At the DFT-LDA level, Zn2Ni3Ti (#123) shows a mean atomic volume of 11.5 Å3/atom. At the HSE06 hybrid DFT level, In2GaAsP2 (Imm2) (remark: doubtful: it includes the strain energy of another functional's geometry) shows an enthalpy of formation of -0.38 eV per atom. At the rVV10 level, β-SeO2 ((001) in-plane biaxial strain of -0.8%) (remark: without LO-TO splitting) shows a highest phonon wavenumber at q = 0 (without LO–TO splitting) of 855 cm-1. According to DFT (PBEsol), InGa6P5As2 (R3m) (-0.75% uniaxial strain along [11-20]) has a lowest q = 0 optical phonon frequency ν_opt (minus sign if imaginary) of 33.24 cm-1. At the DFT (PBEsol) level, TaCs3S2Po2 (#42) shows a Debye temperature from elastic wave velocities of 95.80 K. At the DFT (PBEsol) level, IrY2Si (#38) shows a near-Fermi-level density of states (DOS, window half-width ≈ 0.2 eV) of 0.682 states/eV per atom and a mean Fermi velocity ⟨vF⟩ of 3.115 10⁵ m/s. At the HSE06 hybrid DFT level, AlAg2Li (#225) (at the lattice parameters of YAg2Al) shows a near-Fermi-level density of states (DOS, window half-width ≈ 0.2 eV) of 0.285 states/eV per atom and a mean Fermi velocity ⟨vF⟩ of 12.65 10⁵ m/s. At the DFT (PBEsol) level, Ba2Br5 (#72) ((001) in-plane biaxial strain of -1.5%) shows a lowest q = 0 optical phonon frequency ν_opt (minus sign if imaginary) of 46.38 cm-1.